diamond cubic silicon in Fd-3m, No. 227, nitrogen substitutional, net charge -1, off-centre N in the optimised geometry; DFT-r2SCAN; displacement of N from the lattice site: 0.79 Å
clean W(110) vs. amorphous HfO2 with 6.7 OH/nm², initial uptake of tetrakis(dimethylamido)hafnium after the inhibitor bis(dimethylamino)dimethylsilane (100 Pa; a layer with a one-molecule gap in each cell wherever it stays), precursor supplied at 10 Pa; transition-state theory on optB88-vdW//r2SCAN+rVV10 (no better than guessing on published processes) (remark: r2SCAN+rVV10 missed its lab check on sticking probabilities; first steps on ideal surfaces, not a film's selectivity; one patch of a glass that a learned potential made; this approach missed its lab check on selectivity; uptake on HfO2 may be too high; uptake on W(110) may be too high); log10 of the uptake rate on W(110) over that on HfO2 (150 °C): 0.0; log10 of the uptake rate on W(110) over that on HfO2 (250 °C): 0.0; log10 of the uptake rate on W(110) over that on HfO2 (350 °C): 0.0
Ta5N6 in P63/mcm, No. 193, copper interstitial migration; PBEsol on r2SCAN geometries (remark: not checked against measurements); migration barrier (within the (001) plane): 3.66 eV; upper bound on the migration barrier (in all three dimensions): 8.94 eV; solution energy at the highest saddle (against bulk Cu): 6.31 eV
the (109)[010] symmetric tilt grain boundary in C11b WSi2; DFT-PBEsol (remark: not checked against measurements); grain boundary energy: 2.070 J/m²
bare AlN(10-10), surface Al atom (bonded to 3 N, and to C of the adsorbate; 0.1 Å below the adsorbate-free surface's top heavy atom) beside intact adsorbed CO, coverage 1.08 per nm²; r2SCAN on r2SCAN+rVV10 geometries; Bader charge of Al (ground state): 2.39 e; Bader charge of Al (with the core hole, counting its charge): 2.64 e
the gas-phase dissociative ionization e⁻ + YFCl2 → YCl2 + F⁺ + 2 e⁻; B2GP-PLYP-D3(BJ)//ωB97X-D3(BJ) (remark: not checked against measurements); thermochemical threshold energy at 0 K: 24.07 eV
Cu(100) with 1.0×10¹⁴ Cl/cm² on its terrace, etch step *Cu + *Cl → CuCl(g) (the Cu is an adatom, and takes Cl from the terrace), 1.01 nm² supercell; r2SCAN+rVV10; Bader charge of the reacting Cl atom at the transition state: -0.59 e
Σ13 (320)[001] symmetric tilt grain boundary in diamond-cubic Ge; DFT-r2SCAN; radius of the largest interstitial hole, to the nearest nucleus: 2.64 Å